DFT results

According to TM, a (101) slab of Ti-Cr compound Ti₂Cr (No. 139) (film 5.8 angstroms in thickness) has a density of states within about 0.2 eV of the Fermi level of 1.450 states/eV per atom.
According to PBEsol, the tantalum nickel germanide Ta₂NiGe (No. 11) has a density of states within about 0.2 eV of the Fermi level of 0.746 states/eV per atom.
At the r2SCAN level, the (010) surface of IrTe5 (C2/m) (8.1 Å film) shows a density of states within about 0.2 eV of the Fermi level of 0.576 states/eV per atom.
According to WC, the Ti-W compound Ti₃W₄ (No. 166) has a density of states within about 0.2 eV of the Fermi level of 1.137 states/eV per atom.
According to HSE06, a (110) slab of Ta-Mo-Ga compound Ta₂MoGa (No. 123) (film 7.0 angstroms in thickness) has a density of states within about 0.2 eV of the Fermi level of 0.485 states/eV per atom.
At the LDA level, a (100)-cut slab of Sc-Zr-In compound ScZrIn (thickness ~8 Å, Pb replacing the outermost In atoms) (remark: doubtful) shows a density of states within about 0.2 eV of the Fermi level of 1.151 states/eV per atom.
According to rMS-RPBEl, a (100) slab of W-Pd compound WPd₂ (No. 71) (film 5.5 angstroms in thickness) has a density of states within about 0.2 eV of the Fermi level of 0.505 states/eV per atom.
According to PBEsol, the (11-20) surface of BaPdCuSi (R3m) (6.3 Å film) has a density of states within about 0.2 eV of the Fermi level of 0.591 states/eV per atom.